| crystal | symmetry | case | functional | remark | result |
|---|---|---|---|---|---|
| Ag2GeS3 | Cm | Pb substituting for Ag, 1 in 12 | r²SCAN | - | a-axis lattice constant 7.071 Å; b lattice parameter 11.80 Å; cell length c 6.583 Å; average distance from the impurity site to the 4 nearest atoms 2.863 Å; relative change in volume per atom 2.261 % |
| TeZr | P-6m2, #187 | Cd_{Zr}, on 1 of 18 sublattice sites | HSE06 | - | energy of substitution 3.03 eV |
| ZrPt5Zn4 | P4/mmm | (110) surface, 6.1 Å film | PET-OMAD-S (machine-learned potential) | - | surface energy 1.57 J m⁻² |
| CoHfInPt | R3m, #160 | Ge_{In}, on 1 of 8 sublattice sites | SevenNet-l3i5 (machine-learned potential) | - | energy of substitution -0.25 eV |
| BeCdSe2 | I-42d | - | HLE16 | - | CBM effective mass 0.23 m_0 |
| (010)-oriented BiClMnS2 surface | Pnma, #62 | t_film = 7.7 Å | PBEsol | not the ground state | E_vac − E_VBM 4.98 eV |
| Mg3O7Zn4 | C2/m, #12 | neutral v_{Zn} (site 1 of 2), 42-atom supercell | LDA | doubtful: the moment doesn't fit the electron count, so bands are partly filled on this k-mesh | total spin magnetic moment of the cell 1.74 μ_B; maximum local spin moment 0.168 μ_B |
| As2Bi3SbY6 | P-1, #2 | La_{Y} (next to 3 As and 3 Bi), on 1 of 18 sublattice sites | PBEsol | - | near-Fermi-level density of states (DOS, window half-width ≈ 0.4 eV) 0.202 states/eV per atom |
| MgSnIn4S8 | R3m | Hg substituting for In (6-fold site), 1 in 8 | r²SCAN | - | near-Fermi-level density of states (DOS, window half-width ≈ 0.4 eV) 0.142 states/eV per atom |
| C13Nb7PTa7V7 | R3, #146 | - | r²SCAN | - | near-Fermi-level density of states (DOS, window half-width ≈ 0.4 eV) 0.456 states/eV per atom |
| BaSr3Pd | I4mm | (100) surface, 9.1 Å film | r2SCAN+SOC | - | work function 2.52 eV |
| PbSiGe3O9 | P-6c2 | - | BEEF-vdW | doubtful: it includes the strain energy of another functional's geometry | heat of formation -1.78 eV/atom |
| (110)-oriented CoPt2 surface | I4/mmm, #139 | t_film = 7.6 Å | r²SCAN | - | mean nearest-neighbour (NN) spacing 2.591 Å; film thickness measured between the outermost atomic centers 5.698 Å; shortest nearest-neighbor distance 2.572 Å |
| Co6Cu5Ru3 | P3m1, #156 | - | r²SCAN | doubtful | heat of formation 0.16 eV/atom |
| Ba2BrH3 | P-3m1, #164 | - | DD-RSH-CAM | - | calculated largest gap near E_F 3.948 eV; calculated HOMO-LUMO gap 3.948 eV |
| (100)-oriented Al3Rh7 surface | C2/m, #12 | t_film = 12.8 Å | PBEsol | - | near-Fermi-level density of states (DOS, window half-width ≈ 0.2 eV) 1.016 states/eV per atom |
| (110)-oriented CuMnZr2 surface | P4/mmm, #123 | t_film = 6.8 Å | HSE06 | - | calculated band gap E_g 0.00 eV |
| NaLiTe | P4/nmm | (100) surface, 6.7 Å film | r2SCAN+rVV10 | - | surface energy 0.53 J m⁻² |
| BNi2 | I4/mcm, #140 | S_{B}, on 1 of 8 sublattice sites | PBEsol | - | near-Fermi-level density of states (DOS, window half-width ≈ 0.4 eV) 0.602 states/eV per atom |
| (100)-oriented AsRh2SiSr surface | I4mm, #107 | t_film = 6.2 Å | PBEsol | - | surface energy 1.36 J m⁻² |
| Cr3C2 | R-3c | - | HSE06 | - | near-Fermi-level density of states (DOS, window half-width ≈ 0.4 eV) 0.749 states/eV per atom |
| ilmenite-type CuO3V | R-3, #148 | Ir_{Cu}, on 1 of 8 sublattice sites | r²SCAN | - | total spin magnetic moment of the cell 2 μ_B; maximum local spin moment 0.699 μ_B |
| Pt3Rb2Se4 | Fmmm, #69 | - | LAK | doubtful: it includes the strain energy of another functional's geometry | heat of formation -0.85 eV/atom |
| (110)-oriented Rh3Ru surface | P4/mmm, #123 | t_film = 3.8 Å | SCAN+rVV10 | - | near-Fermi-level density of states (DOS, window half-width ≈ 0.2 eV) 1.912 states/eV per atom |